First-principles data

[Boltzmann equation in r2SCAN+U] α-Mg₂GeO₄: share of the lattice thermal conductivity that is tunnelling between modes at 300 K by the Boltzmann equation in r2SCAN+U = 5.32 %, ratio of the best direction's lattice thermal conductivity to the worst's at 300 K by the Boltzmann equation in r2SCAN+U = 1.85, lattice thermal conductivity in its worst direction at 300 K by the Boltzmann equation in r2SCAN+U = 5.31 W/(m K), mean width of the phonons, as a share of their frequency, at 300 K by the Boltzmann equation in r2SCAN+U = 1.55 %, mean lattice thermal conductivity in r2SCAN+U at 300 K = 8.06 W/(m K)
[Boltzmann equation in r2SCAN+U] monoclinic BaW₂O₆ (C2/m): share of the lattice thermal conductivity that is tunnelling between modes at 300 K by the Boltzmann equation in r2SCAN+U = 6.09 %, mean width of the phonons, as a share of their frequency, in r2SCAN+U at 300 K = 2.3 %
[Boltzmann equation in r2SCAN+U] CuMn2(PO4)2 (P-1): share of the lattice thermal conductivity that is tunnelling between modes at 300 K by the Boltzmann equation in r2SCAN+U = 3.75 %, mean width of the phonons, as a share of their frequency, at 300 K by the Boltzmann equation in r2SCAN+U = 1.77 %
[Boltzmann equation in r2SCAN+U] trigonal CoPtAsO₆ (P-31c): share of the lattice thermal conductivity that is tunnelling between modes at 300 K by the Boltzmann equation in r2SCAN+U = 1.59 %, mean width of the phonons, as a share of their frequency, in r2SCAN+U at 300 K = 0.9 %
[Boltzmann equation in r2SCAN+U] clinopyroxene CaNiGe₂O₆: share of the lattice thermal conductivity that is tunnelling between modes at 300 K by the Boltzmann equation in r2SCAN+U = 8.66 %, mean width of the phonons, as a share of their frequency, at 300 K by the Boltzmann equation in r2SCAN+U = 1.80 %
[Boltzmann equation in r2SCAN+U] orthorhombic MnFe₃O₅ (Cmcm): share of the lattice thermal conductivity that is tunnelling between modes at 300 K by the Boltzmann equation in r2SCAN+U = 12.25 %, mean width of the phonons, as a share of their frequency, at 300 K by the Boltzmann equation in r2SCAN+U = 3.31 %
[Boltzmann equation in r2SCAN+U] triclinic Ni₇(PO₄)₆ (P-1): share of the lattice thermal conductivity that is tunnelling between modes at 300 K by the Boltzmann equation in r2SCAN+U = 22.24 %, mean width of the phonons, as a share of their frequency, at 300 K by the Boltzmann equation in r2SCAN+U = 2.68 %
[Boltzmann equation in r2SCAN+U] SrMnO2I (Cmcm): share of the lattice thermal conductivity that is tunnelling between modes at 300 K by the Boltzmann equation in r2SCAN+U = 4.21 %, mean width of the phonons, as a share of their frequency, at 300 K by the Boltzmann equation in r2SCAN+U = 2.02 %
[Boltzmann equation in r2SCAN+U] cubic CaCu₃O₄ (Pm-3n): share of the lattice thermal conductivity that is tunnelling between modes at 300 K by the Boltzmann equation in r2SCAN+U = 4.13 %, mean width of the phonons, as a share of their frequency, in r2SCAN+U at 300 K = 1.1 %
[Boltzmann equation in r2SCAN+U] tetragonal ZnV₂O₄ (I4₁/a): share of the lattice thermal conductivity that is tunnelling between modes at 300 K by the Boltzmann equation in r2SCAN+U = 1.00 %, mean width of the phonons, as a share of their frequency, at 300 K by the Boltzmann equation in r2SCAN+U = 0.90 %
[Boltzmann equation in r2SCAN+U] alpha-Mn₃O₄: share of the lattice thermal conductivity that is tunnelling between modes at 300 K by the Boltzmann equation in r2SCAN+U = 4.00 %, mean width of the phonons, as a share of their frequency, in r2SCAN+U at 300 K = 1.5 %
[Boltzmann equation in r2SCAN+U] orthorhombic BaFe₂O₄ (Cmc2₁): share of the lattice thermal conductivity that is tunnelling between modes at 300 K by the Boltzmann equation in r2SCAN+U = 14.90 %, mean width of the phonons, as a share of their frequency, in r2SCAN+U at 300 K = 2.6 %
[Boltzmann equation in r2SCAN+U] tetragonal CaCu₂O₄ (I4₁/a): share of the lattice thermal conductivity that is tunnelling between modes at 300 K by the Boltzmann equation in r2SCAN+U = 1.98 %, ratio of the best direction's lattice thermal conductivity to the worst's at 300 K by the Boltzmann equation in r2SCAN+U = 1.33, lattice thermal conductivity in its worst direction at 300 K by the Boltzmann equation in r2SCAN+U = 15.11 W/(m K), mean width of the phonons, as a share of their frequency, at 300 K by the Boltzmann equation in r2SCAN+U = 0.96 %, mean lattice thermal conductivity at 300 K by the Boltzmann equation in r2SCAN+U = 16.75 W/(m K)
[Boltzmann equation in r2SCAN+U] orthorhombic YMoO₃ (Pnma): share of the lattice thermal conductivity that is tunnelling between modes at 300 K by the Boltzmann equation in r2SCAN+U = 30.77 %, mean width of the phonons, as a share of their frequency, at 300 K by the Boltzmann equation in r2SCAN+U = 6.58 %
[Boltzmann equation in r2SCAN+U] rhombohedral Mg₂Mn₃O₈ (R-3m): share of the lattice thermal conductivity that is tunnelling between modes at 300 K by the Boltzmann equation in r2SCAN+U = 1.58 %, mean width of the phonons, as a share of their frequency, in r2SCAN+U at 300 K = 0.9 %
[Boltzmann equation in r2SCAN+U] triclinic CrTi₂O₅ (P-1): share of the lattice thermal conductivity that is tunnelling between modes at 300 K by the Boltzmann equation in r2SCAN+U = 3.63 %, mean width of the phonons, as a share of their frequency, at 300 K by the Boltzmann equation in r2SCAN+U = 1.15 %
[Boltzmann equation in r2SCAN+U] monoclinic Ca₃Mo₂O₇ (Cc): share of the lattice thermal conductivity that is tunnelling between modes at 300 K by the Boltzmann equation in r2SCAN+U = 13.17 %, mean width of the phonons, as a share of their frequency, at 300 K by the Boltzmann equation in r2SCAN+U = 1.86 %
[Boltzmann equation in r2SCAN+U] NaMnCl3 (R-3): share of the lattice thermal conductivity that is tunnelling between modes at 300 K by the Boltzmann equation in r2SCAN+U = 22.00 %, mean width of the phonons, as a share of their frequency, in r2SCAN+U at 300 K = 5.4 %
[Boltzmann equation in r2SCAN+U] tetragonal NiAs₂O₄ (P4₂/mbc): share of the lattice thermal conductivity that is tunnelling between modes at 300 K by the Boltzmann equation in r2SCAN+U = 6.00 %, mean width of the phonons, as a share of their frequency, at 300 K by the Boltzmann equation in r2SCAN+U = 1.50 %
[Boltzmann equation in r2SCAN+U] monoclinic MgNiAs₂O₇ (P2₁/c): share of the lattice thermal conductivity that is tunnelling between modes at 300 K by the Boltzmann equation in r2SCAN+U = 18.10 %, mean width of the phonons, as a share of their frequency, at 300 K by the Boltzmann equation in r2SCAN+U = 2.37 %
[Boltzmann equation in r2SCAN+U] orthorhombic LiNiMnO₄ (Imma): share of the lattice thermal conductivity that is tunnelling between modes at 300 K by the Boltzmann equation in r2SCAN+U = 1.80 %, mean width of the phonons, as a share of their frequency, at 300 K by the Boltzmann equation in r2SCAN+U = 0.79 %
[Boltzmann equation in r2SCAN+U+rVV10] tetragonal Sr₂CuO₃Cl (P4/nmm): share of the lattice thermal conductivity that is tunnelling between modes at 300 K by the Boltzmann equation in r2SCAN+U = 6.14 %, mean width of the phonons, as a share of their frequency, in r2SCAN+U with dispersion forces at 300 K = 2.31 %
[Boltzmann equation in r2SCAN+U] triclinic Na₄Ni₅O₁₀ (P-1): share of the lattice thermal conductivity that is tunnelling between modes at 300 K by the Boltzmann equation in r2SCAN+U = 6.03 %, mean width of the phonons, as a share of their frequency, at 300 K by the Boltzmann equation in r2SCAN+U = 1.33 %
[Boltzmann equation in r2SCAN+U] Cu2MoO5 (C2/m): share of the lattice thermal conductivity that is tunnelling between modes at 300 K by the Boltzmann equation in r2SCAN+U = 23.09 %, mean width of the phonons, as a share of their frequency, at 300 K by the Boltzmann equation in r2SCAN+U = 5.11 %